Calculated properties

We ran r2SCAN+rVV10 on Sr3Ge2N2 (P21/m, No. 11) and found that its crystal density is 4.70 g/cm^3, its energy relative to the most stable decomposition products is -7 meV per atom, its cohesive energy per atom is 4.22 eV/atom and its DOS(E_F) is 0.15 per eV per atom.